Computed values

Crystal; Symmetry; System; Functional; Result; observed
B₄Fe₃Mn; C2/c; -; HISS; "density of states within about 0.4 eV of the Fermi level 0.235 states/eV per atom; spin polarisation near the Fermi level -12.84 %; largest spin moment on one atom 3.046 μB"; -
Ag₃BiSe₄; Pc; -; DFT-HSE06; density of states within about 0.4 eV of the Fermi level 0.477 states/eV per atom; -
NbO₈TaV₂; Cmm2; ferromagnetic order; DFT (LDA); "density of states within about 0.4 eV of the Fermi level 0.440 states/eV per atom; spin polarisation near the Fermi level 88.27 %; largest spin moment on one atom 1.388 μB"; -
Ag₂CoCu₃Sn₆; P3m1; -; SCAN; density of states within about 0.4 eV of the Fermi level 0.406 states/eV per atom; -
orthorhombic strontium molybdate(IV); -; under biaxial strain of -0.8% in the (001) plane; DFT-r2SCAN; "density of states within about 0.4 eV of the Fermi level 0.377 states/eV per atom; energy relative to the unstrained cell 1.486 meV/atom; mean in-plane stress, positive in tension -2.372 GPa"; -
Co₃IrNi; Imm2; under biaxial strain of +2% in the (010) plane; DFT-HSE06; "density of states within about 0.4 eV of the Fermi level 0.425 states/eV per atom; largest spin moment on one atom 2.212 μB"; -
Co₆NbW; P-3m1; using the NbWIr₆ cell parameters; DFT-r2SCAN; "density of states within about 0.4 eV of the Fermi level 1.310 states/eV per atom; spin polarisation near the Fermi level -27.81 %; largest spin moment on one atom 1.578 μB"; -
Al₁₂W; Im-3; -; DFT-HSE06; density of states within about 0.4 eV of the Fermi level 0.251 states/eV per atom; -
Al₂NOScSi; R-3m; -; TASK; density of states within about 0.4 eV of the Fermi level 0.457 states/eV per atom; -
Fe₂La₄OsRhSi₈; Cm; under biaxial strain of +1% in the (001) plane; DFT-PBEsol; "density of states within about 0.4 eV of the Fermi level 0.541 states/eV per atom; energy relative to the unstrained cell 2.623 meV/atom; mean in-plane stress, positive in tension 2.439 GPa"; -
TiCo6Al5; Cmmm; -; HSEsol; density of states within about 0.4 eV of the Fermi level 0.377 states/eV per atom; -
CoCuPdPt; P4mm; magnetic configuration: parallel; AM05; "density of states within about 0.4 eV of the Fermi level 0.882 states/eV per atom; spin polarisation near the Fermi level -49.27 %; largest spin moment on one atom 1.924 μB"; -
MnZn; P4/mmm; ↑↑↓ spin order; WC; "density of states within about 0.4 eV of the Fermi level 1.009 states/eV per atom; spin polarisation near the Fermi level -18.90 %; largest spin moment on one atom 2.927 μB; energy relative to the parallel start 114.2 meV per Mn atom"; Mn0.50Zn0.50 (alloy, β1, CsCl type, Pm-3m): ordered moment 3.4 μB (for Mn, canted, total Mn moment, neutron diffraction)
Si₄Ti₃V₂; P2₁/c; +1.5% biaxial strain parallel to (001), zero out-of-plane strain; DFT-PBEsol; "density of states within about 0.4 eV of the Fermi level 0.561 states/eV per atom; energy relative to the unstrained cell 7.755 meV/atom; mean in-plane stress, positive in tension 5.682 GPa"; -
HfMoN₆Zr₄; Pm; +1.2% uniaxial deformation along [001]; DFT-r2SCAN; "density of states within about 0.4 eV of the Fermi level 0.314 states/eV per atom; energy relative to the unstrained cell 1.622 meV/atom; uniaxial stress, positive in tension 3.788 GPa"; -
Se₈Zr₅; R-3m; -; vdW-DF3-opt2; density of states within about 0.4 eV of the Fermi level 0.429 states/eV per atom; -